Calculated properties

According to HSE12s, a (010) slab of Cu3GeO4 (about 11 Å thick, orientation given in the ordered crystal's axes, with selenium in place of the outermost oxygen) has a net spin moment of 0.08 Bohr magnetons per atom.